formula	symmetry	method	N(E) within ~0.2 eV of EF [states/eV per atom]
cubic Co2Zr	Fd-3m, cubic	r2SCAN	1.184